gas-phase reaction CH3CH2SH + Si(OCH3)(OSiH3)3 → CH3OH + Si(OSiH3)3(SCH2CH3), second reactant: a molecular model of a methoxy group; surface modeled: silica
functional: PW6B95-D3(BJ)//ωB97X-D3(BJ)
remark: not checked against measurements
activation enthalpy at 298 K (from separated reactants, singlet path): 114.1 kJ/mol

non-crystalline In–Ga–Zn oxide with [In]:[Ga]:[Zn] = 5:1:6, O atom (bonded to 1 In and 3 Zn; to 1 In and 2 Zn without the defect; 3.92 Å from the defect) at interstitial H (charge -1; as a hydroxyl; nearest metals In at 2.5 Å, In at 2.6 Å, Zn at 2.6 Å, Zn at 2.7 Å and In at 2.9 Å)
functional: r2SCAN
remark: such values missed their lab check; a learned potential made the glass; it may ionize in a larger cell; metals trap two of the electrons, and in HSE06 such forms are almost never as stable as charge +1; includes a lasting rearrangement of the glass
quadrupole coupling C_Q of ¹⁷O: -2.85 MHz
field-gradient asymmetry η: 0.60

zinc monosulfide [F-43m, #216], APB on (110), after in-plane rigid-body translation from the ideal structure, free electron concentration 10×10²⁰ cm⁻³
functional: r2SCAN
remark: not checked against measurements
fault energy: 940 mJ/m²

amorphous HfO2 with 6.7 OH per nm², reaction O-H* + Hf(NMe2)4 → O-Hf(NMe2)3* + HNMe2 (Hf(NMe2)4 = tetrakis(dimethylamido)hafnium) at a full inhibitor layer of hexamethyldisilazane (bound by SiMe3(NHSiMe3) + H* → SiC3H9* + SiC3H11N; 2.5 per nm²), less one molecule per cell,, 1.19 nm² cell
functional: HSE06-D3(BJ)//r2SCAN+rVV10
remark: not checked against measurements; from a constrained structure, not a true saddle; one patch of a glass that a learned potential made; the top may be a constrained point on the way into the layer
transition-state energy (relative to the separated reactants): -1.07 eV
shift of the transition-state energy by the inhibitor (inhibited less uninhibited surface, each at its best site): 0.98 eV